Calculated properties

orthorhombic Ga2Te2S in Imm2, no. 44 by r²SCAN+rVV10 -> shear modulus μ 20 GPa, elastic modulus (E) 50 GPa
monoclinic Mn3(AsO4)2 in P21/c, no. 14 by r²SCAN+U -> shear modulus μ 32 GPa, elastic modulus (E) 83 GPa
triclinic Fe19Si12O48 in P-1, no. 2 by r²SCAN+U+rVV10 -> shear modulus μ 66 GPa, elastic modulus (E) 171 GPa
Ba3La4O9 in R3 by r2SCAN meta-GGA -> shear modulus μ 31 GPa, elastic modulus (E) 84 GPa
orthorhombic SO2 in Aea2, no. 41 by r²SCAN+D4 -> shear modulus μ 6 GPa, elastic modulus (E) 15 GPa
orthorhombic PtSi by r2SCAN meta-GGA -> shear modulus μ 76.4 GPa, elastic modulus (E) 202 GPa
tetragonal Co2Al3 in I4/mmm, no. 139 by r2SCAN meta-GGA -> shear modulus μ 101 GPa, elastic modulus (E) 251 GPa
trigonal Zn4CoO5 in P3m1, no. 156 by r²SCAN+U -> shear modulus μ 40 GPa, elastic modulus (E) 111 GPa